Calculated properties

[TASK] interstitial H near the interface of orthorhombic Hf0.5Zr0.5O2(100) on amorphous SiO2, 2.3 Å into the orthorhombic Hf0.5Zr0.5O2 from interface 1, bonded to 1 O at charge +1, bonded to 1 Si at charge -1 (remark: one site in one model; a metastable level in HSE06; the H stays a proton, with its electrons on the stack's own atoms; its depth differs with its charge; the same calculation in HSE06 missed its lab check): Fermi energy, from the orthorhombic Hf0.5Zr0.5O2 VBM, at which charge states +1 and 0 are equally stable = 4.94 eV, Fermi energy, from the orthorhombic Hf0.5Zr0.5O2 VBM, at which charge states 0 and -1 are equally stable = 0.78 eV